formula  system  method  computed band gap of the thin slab before the reaction step (surface states included) [eV]  slab HOMO energy vs. vacuum before reaction [eV]  vacuum-referenced LUMO level of the slab prior to the reaction [eV]  computed HOMO–LUMO gap of the thin slab after reaction (including surface states, any gaseous by-product removed) [eV]  E_HOMO − E_vac of the slab after the reaction step with any gaseous product removed [eV]  lowest unoccupied orbital energy of the slab on the vacuum scale after the step, once any gaseous product has left [eV]
α-cristobalite SiO2(101) at a hydroxyl coverage of 4.9 nm⁻² (one OH per silanol Si)  reaction O-H* + Mg(EtCp)2 → O-Mg(EtCp)* + EtCpH (first ligand exchange), calculated in a cell of 1.63 square nanometers  HSE06-D3(BJ)//r²SCAN+rVV10  7.75  -9.20  -1.44  5.05  -6.43  -1.38